Computed values

Nb8Re (No. 139), under an applied pressure of 8 GPa / r²SCAN / average DOS within approximately ±0.2 eV of the Fermi level: 1.034 states/eV per atom